First-principles data

HfB2 (P6/mmm), Ir migration by the vacancy mechanism, on Hf's site, paired with a vacancy of Hf
functional: DFT (r2SCAN)
QTAIM (Bader) net atomic charge of Ir at the saddle point: -0.63 e
local magnetic moment on Ir in the transition state: 0 μB
defect relaxation volume in the saddle-point configuration: 3.7 Å3
shortest Ir-B interatomic distance at the saddle point: 2.21 Å
shortest Ir-Hf interatomic distance at the saddle point: 2.65 Å

Nb<sub>4</sub>N<sub>3</sub> (I4/mmm), vacancy-assisted Ir migration, on Nb's site, paired with a vacancy of Nb
functional: DFT (r2SCAN)
QTAIM (Bader) net atomic charge of Ir at the saddle point: 0.16 e
local magnetic moment on Ir in the transition state: 0 μB
defect relaxation volume in the saddle-point configuration: -5.2 Å3
shortest Ir-N interatomic distance at the saddle point: 2.09 Å

Ir(111) surface with a 1/4 ML (2×2) oxygen overlayer in fcc hollow sites, surface Ir atom (bonded to 9 Ir, and to Cl and Mo of the adsorbate; 1.1 Å below the adsorbate-free surface's top heavy atom) beside reacted MoCl5 (split into Cl4Mo (on Ir and O) and Cl (on Ir)), coverage 0.98 per nm²
functional: r2SCAN on r2SCAN+rVV10 geometries
remark: other products may be lower
ground-state QTAIM charge of Ir: 0.02 e
final-state partial charge on Ir from Bader analysis, including the charge of the core hole: -0.13 e

W<sub>2</sub>C (P-31m), Ir<sub>C</sub> center, the lowest of the inequivalent sites
functional: DFT (r2SCAN)
Ir Bader charge: -1.31 e
atomic magnetic moment of iridium: 0 μB
relaxation volume: 14.7 Å3
nearest Ir–W separation: 2.34 Å